At the r²SCAN level, monoclinic NaMgBO$_3$ (C2/c) shows an electron m* at 20° relative to the a–b plane normal of 0.38 m₀, an electron m* (∥ b) of 0.55 m₀ and an effective electron mass at 20° to the a direction of 0.56 m₀.
At the r²SCAN level, orthorhombic KPdHfF$_7$ (Pnna) shows a ΔE$_{hull}$ of 16 meV per atom, a cohesive energy of 4.86 eV/atom, a calculated density of 5.29 g/cm3 and an E$_{form}$ (SOC) of -3.110 eV/atom.
According to r²SCAN, monoclinic RbCuCoSe$_3$ (P2$_1$/m) has a mean atoms-in-molecules (AIM) charge on Rb of 0.80 e, a mean atoms-in-molecules (AIM) charge on Cu of 0.40 e, a mean atoms-in-molecules (AIM) charge on Co of 0.62 e and a mean atoms-in-molecules (AIM) charge on Se of -0.61 e.
According to r²SCAN, trigonal SrAlSiH (P3m1) has a magnitude of the H quadrupole coupling constant of 0.031 MHz and a frequency of the uppermost H NQR line of 0.023 MHz.
According to r²SCAN, triclinic Pd$_2$PtAu$_3$ (P-1) has a N_4d(E$_F$) of Pd in states/(eV·Pd atom) of 0.70, a N_5d(E$_F$) of Pt in states/(eV·Pt atom) of 1.14 and a N_5d(E$_F$) of Au in states/(eV·Au atom) of 0.14.
According to HSE06, Cs4IrH6 (R-3c) has a theoretical E$_g$ (with SOC) of 0.00 eV.
At the r²SCAN shifted to the HSE06 gap level, BeAlSiO4(OH) (P21/c) shows a direct optical absorption onset E$_{onset}$ at 1 μm⁻¹ of 8.07 eV, a theoretical E$_{onset}$ − E$_g$ of 0.54 eV, a direct optical absorption onset E$_{onset}$ at 10 μm⁻¹ of 8.83 eV, an absorption coefficient at 589 nm from direct transitions of 0.00 per μm and a maximum theoretical PV efficiency for a 0.5-micrometer-thick absorber (direct absorption only) of 0.0 %.
At the r²SCAN+rVV10 level, triclinic C$_4$H$_4$O$_2$ (P-1) shows an energy separation between the two highest valence bands of 0.17 eV.
According to r²SCAN, ScHf2CuAu2Zn3 (Amm2) has a density of states at the Fermi level of 0.55 per eV per atom.
According to r²SCAN+rVV10, ThTl2Po3 (C2/m) has a formation energy per atom of -0.70 eV/atom.
At the r²SCAN level, tetragonal Sr$_8$Y (I4/mmm) shows a ρ × λ (worst axis) of 61.1 ×10⁻¹⁶ Ω m² and a current spin polarization of -18 %.
According to r²SCAN, tetragonal Sc$_2$MnAg (P4/mmm) has an ε$_2$ at 0.5 eV excluding the intraband (Drude) term of 39, an ε$_2$ at 0.75 eV excluding the intraband (Drude) term of 18, an ε$_2$ at 1 eV excluding the intraband (Drude) term of 16, an ε$_2$ at 1.25 eV excluding the intraband (Drude) term of 12, an ε$_2$ at 1.5 eV excluding the intraband (Drude) term of 13 and an ε$_2$ at 2 eV excluding the intraband (Drude) term of 9.7.
According to HSE06, Ba2Ag2HfSe5 (C2/m) has a theoretical minimum vertical gap between the valence and conduction bands of 1.28 eV, a theoretical E$_g$ (with SOC) of 0.85 eV and a theoretical lowest direct energy gap with spin–orbit effects of 1.24 eV.
According to r²SCAN, tetragonal LaCuAl$_3$ (I4mm) has a ⟨V$_{Bader}$⟩(La) of 22.7 Å³, a ⟨V$_{Bader}$⟩(Cu) of 25.6 Å³ and a ⟨V$_{Bader}$⟩(Al) of 16.6 Å³.
At the r²SCAN level, hexagonal NbWIr$_6$ (P-6m2) shows a ⟨V$_{Bader}$⟩(Nb) of 10.9 Å³, a ⟨V$_{Bader}$⟩(W) of 12.1 Å³ and a ⟨V$_{Bader}$⟩(Ir) of 15.7 Å³.
According to GW (G0W0@r²SCAN), tetragonal Cd$_2$TeS (I-42d) has a theoretical band gap of 1.84 eV.
According to r²SCAN, MgCuAu₂ (P4/mmm) has a density of states at the Fermi level of 0.26 per eV per atom.
According to r²SCAN, CaMn2Al9 (P6/mmm) has a N_3d(E$_F$) of Ca in states/(eV·Ca atom) of 0.12, a N_3d(E$_F$) of Mn in states/(eV·Mn atom) of 0.43 and a N_3p(E$_F$) of Al in states/(eV·Al atom) of 0.11.
According to r²SCAN, orthorhombic LaFe$_2$C$_2$ (Fddd) has a distance between the nearest iron and carbon atoms of 1.96 Å and a distance between the nearest lanthanum and carbon atoms of 2.81 Å.
At the r²SCAN level, Ca5Al5Sn (P-6m2) shows a formation energy per atom of -0.43 eV/atom.
At the r²SCAN+rVV10 level, rhombohedral C$_8$H$_{24}$As$_6$BiN$_2$RbS$_{12}$ (R-3) shows a formation energy per atom of -0.24 eV/atom.
At the r²SCAN level, orthorhombic Sc$_3$IrZn$_2$ (Cmmm) shows a density of states at the Fermi level of 0.59 per eV per atom.
According to r²SCAN+rVV10, tetragonal MgInGaSe$_4$ (I-4) has a stiffness matrix element C$_{16}$ of 2.6 GPa.
According to r²SCAN, tetragonal BaYMg$_2$ (P4/mmm) has an abs. cross section per particle volume (small sphere in water, 400–700 nm) of 25 μm²/μm³ and an abs. cross section per particle volume (small sphere in water, 700–1350 nm) of 8.3 μm²/μm³.